Simulation summary

Within r²SCAN+rVV10, PbAlSbO6 in P312 is found to have a net moment of 0.00 μB per atom.